Simulation summary

| formula | case | functional | remark | net Ru growth per cycle (200 °C) [atoms/nm²] |
|---|---|---|---|---|
| thermal ALD of ruthenium films on Ru(0001) from Ru₃(CO)₁₂, with (CH₃)₂NNH₂ as the second reactant | doses: 10 Pa for 2 s then 100 Pa for 10 s, with 5 s purges | a mean-field microkinetic model on RPBE//rev-vdW-DF2 (worse than guessing on published processes) | this model missed its lab check; the model has no sink for the precursor's carbon, so any that stays limits growth; unlimited, CVD-like growth from an endless supply of gas, with solid C favoured | 100000 |